First-principles data

| Formula | Symmetry | System | Method | Result |
|---|---|---|---|---|
| MgAg4Cd2Sn | R-3m | - | GGA-PBE | lattice constant a 4.801 Å; lattice constant c 24.04 Å; density 8.299 g/cm³; mean distance to the nearest neighbour 2.896 Å; shortest distance from Sn to its first shell of neighbours 2.981 Å; longest distance from Sn to its first shell of neighbours 3.035 Å |
| BiSb3Se6 | R3m | +0.75% shear strain between [1-100] and [0001] | PBE+D3(BJ) | energy relative to the unstrained cell 0.145 meV/atom; shear stress 0.230 GPa |